First-principles data

intermetallic Ni$_3$Pd$_5$Ag (space group Cmmm) | r²SCAN | formation energy per atom 0.0 eV atom⁻¹
GeMoO$_5$ (space group C2/c), spin-unpolarized | r2SCAN+rVV10 | formation energy per atom -1.9 eV atom⁻¹
Na$_4$WSe$_4$S (space group P2$_1$2$_1$2$_1$), spin-unpolarized | r²SCAN | formation energy per atom -0.9 eV atom⁻¹
alpha-SeO$_2$ | r2SCAN+rVV10 | formation energy per atom -0.8 eV atom⁻¹; vs expt.: formation enthalpy -225.1 kJ/mol (tetragonal, 298 K)
silver titanium oxide AgTiO$_2$ (space group Cmc2$_1$) | r2SCAN+U | formation energy per atom -2.4 eV atom⁻¹
titanium antimonide Ti$_3$Sb$_4$ (space group I-43d) | r2SCAN+rVV10 | formation energy per atom -0.3 eV atom⁻¹
ScS2 (space group Pnma) | r2SCAN+rVV10 | formation energy per atom -1.7 eV atom⁻¹
intermetallic Cs$_5$Au$_5$HgBi$_4$ (space group C2/m) | r²SCAN | formation energy per atom -0.4 eV atom⁻¹
Cr4Si3 (space group R-3) | r²SCAN | formation energy per atom -0.1 eV atom⁻¹
iron beryllium aluminum boride Fe$_5$Be$_{19}$Al$_5$B (space group R3m) | r²SCAN | formation energy per atom -0.2 eV atom⁻¹
strontium tungsten germanide SrW$_4$Ge (space group Pmma) | r²SCAN | formation energy per atom -0.1 eV atom⁻¹
Rb7InGe8Te12 (space group R3) | r2SCAN+rVV10 | formation energy per atom -0.5 eV atom⁻¹
perovskite CdVO$_3$ | r2SCAN+U | formation energy per atom -2.0 eV atom⁻¹
nickel zinc arsenide Ni$_2$ZnAs$_2$ (space group R-3m) | r2SCAN+rVV10 | formation energy per atom -0.2 eV atom⁻¹
Bi2NiS5 (space group R-3m) | r2SCAN+rVV10 | formation energy per atom -0.2 eV atom⁻¹
In$_2$SiSe$_5$ (space group P-1) | r2SCAN+rVV10 | formation energy per atom -0.5 eV atom⁻¹